With r²SCAN, we obtain for Ti2IrCu (P4/mmm) an optical dielectric constant (real part, 633 nm) of 3.1 and an optical dielectric constant (imaginary part, 633 nm) of 18.

With r²SCAN, we obtain for Fe4CoRh3 (P4/mmm) an optical dielectric constant (real part, 633 nm) of 5.3 and an optical dielectric constant (imaginary part, 633 nm) of 24.

With r²SCAN, we obtain for GaMg2Y3 (P-3m1) an optical dielectric constant (real part, 633 nm) of 1.4 and an optical dielectric constant (imaginary part, 633 nm) of 20.

Calculations on Al4CoY2Ge2 (I4/mmm) with r²SCAN yield an optical dielectric constant (real part, 633 nm) of 7.9 and an optical dielectric constant (imaginary part, 633 nm) of 19.

Calculations on ScSn2 (I41/amd) with r²SCAN yield an optical dielectric constant (real part, 633 nm) of -5.0 and an optical dielectric constant (imaginary part, 633 nm) of 24.

With r²SCAN, we obtain for SrMg2Au2Ga2 (R-3m) an optical dielectric constant (real part, 633 nm) of -4.7 and an optical dielectric constant (imaginary part, 633 nm) of 8.2.

With r²SCAN, we obtain for HfRh5As (P4/mmm) an optical dielectric constant (real part, 633 nm) of 6.3 and an optical dielectric constant (imaginary part, 633 nm) of 21.

With r²SCAN, we obtain for PtPdSrGe2 (P4/nmm) an optical dielectric constant (real part, 633 nm) of -13 and an optical dielectric constant (imaginary part, 633 nm) of 13.

With r2SCAN+rVV10, we obtain for AgTeBr4 (Cccm) an optical dielectric constant (real part, 633 nm) of -0.18 and an optical dielectric constant (imaginary part, 633 nm) of 2.0.

With r²SCAN, we obtain for In3Au4Sr2 (Cmce) an optical dielectric constant (real part, 633 nm) of -18 and an optical dielectric constant (imaginary part, 633 nm) of 16.

With r²SCAN, we obtain for SnPt6Sb (P4/mmm) an optical dielectric constant (real part, 633 nm) of 25 and an optical dielectric constant (imaginary part, 633 nm) of 32.

Calculations on Ca5Ag2Ga (I4/mcm) with r²SCAN yield an optical dielectric constant (real part, 633 nm) of -9.9 and an optical dielectric constant (imaginary part, 633 nm) of 10.

With r²SCAN, we obtain for Ag4Ca4Sr3 (Immm) an optical dielectric constant (real part, 633 nm) of -10 and an optical dielectric constant (imaginary part, 633 nm) of 5.7.

Calculations on Fe4Rh5Cu (P4/mmm) with r²SCAN yield an optical dielectric constant (real part, 633 nm) of 3.2 and an optical dielectric constant (imaginary part, 633 nm) of 33.

With r²SCAN, we obtain for Mn4Co2GeSi (P-4m2) an optical dielectric constant (real part, 633 nm) of 6.9 and an optical dielectric constant (imaginary part, 633 nm) of 29.

Calculations on Au4Ag2Pd (Cmmm) with r²SCAN yield an optical dielectric constant (real part, 633 nm) of -11 and an optical dielectric constant (imaginary part, 633 nm) of 10.